Calculations on MgTi2FeIr2Al2 [No. 115] with DFT (r2SCAN) yield a magnetization M of 0.0 μB/atom.

Calculations on Ba2CaAg2 [No. 127] with DFT (r2SCAN) yield an electronic DOS at the Fermi energy of 0.65 per eV per atom.

With DFT (r2SCAN), we obtain for Y6Al2CO [No. 225] a plasma energy ħω_p of 3.12 eV, an rms Fermi velocity ⟨v_F²⟩^(1/2) of 4.49 ×10⁵ m/s and a resistivity–mean free path product (ρλ) of 22.8 ×10⁻¹⁶ Ω m².

Calculations on GdMnSbO6 [No. 149] with r2SCAN+U yield an average electron effective mass of 8.70 mₑ.

Calculations on Ti3Fe2Ga3 [No. 189] with DFT (r2SCAN) yield a Bader partial charge averaged over Ti sites of 1.24 e, a Bader partial charge averaged over Fe sites of -1.02 e and a Bader partial charge averaged over Ga sites of -0.56 e.

With DFT (r2SCAN), we obtain for Pd5Pt5In2 [No. 12] a number of 5p electrons per indium atom in filled states of 2.0 and a mean energy of the filled indium 5p states measured from the Fermi level of -4.08 eV.

Calculations on Ac2CoSi3 [No. 69] with DFT (r2SCAN) yield a magnetization M of 0.0 μB/atom.

With DFT (r2SCAN), we obtain for Tl2UF8 [No. 139] an average electron effective mass of 35.00 mₑ.